Simulation summary

According to vdW-DF3-opt2, sodium metaborate [Cmc21] (uniaxial [010] strain of +3%, laterally clamped) has a computed direct gap E_g,dir of 4.046 eV.

At the HSE06 level, zirconium orthogermanate [I41/amd] (-0.5% equibiaxial strain in (001)) shows a computed direct gap E_g,dir of 6.324 eV.